Calculated properties

[transition-state theory on rev-vdW-DF2//r2SCAN+rVV10] amorphous SiO2 with 4.1 OH per nm², reaction O-H* + Ru(tmm)(CO)3 → O-Ru(CO)3(tmm·H)* (Ru(tmm)(CO)3 = tricarbonyl(trimethylenemethane)ruthenium) at a full inhibitor layer of butyltrihydroxysilane (bound by Si(nBu)(OH)3 + H* → SiC4H11O2* + H2O; 2.8 per nm²), 1.45 nm² cell, gas at 10 Pa (remark: not checked against measurements; from a constrained structure, not a true saddle; one patch of a glass that a learned potential made; the slab has a lower form; the true top may be higher; with estimated vibrations): Arrhenius activation energy of the reaction from the adsorbed state (250 °C) = 0.70 eV, log10 of the rate constant of the reaction from the adsorbed state in s⁻¹ (250 °C) = 5.2, log10 of the reverse rate constant in s⁻¹ (250 °C) = 11.7, log10 of the forward rate per site in s⁻¹, ignoring the reverse reaction (250 °C) = -3.7